Calculated properties

monoclinic ZnCdTaN₃ [C2/m, No. 12] / TASK (remark: doubtful) / electron band mass 0.91 m_0
orthorhombic Zn₇SSe₆ [Imm2, No. 44] / HSE06 hybrid DFT / computed widest DOS gap near the Fermi level E_F 2.402 eV / computed electronic gap between occupied and empty levels 2.402 eV
tetragonal MoPt₅Cu₄ [P4/mmm, No. 123] / v2-sregTM / density of states within about 0.4 eV of the Fermi energy 0.822 states/eV per atom
tetragonal CrRh₄ [I4/m, No. 87] / r2SCAN meta-GGA (remark: doubtful: it includes the strain energy of another functional's geometry) / formation energy from the elements -0.07 eV per atom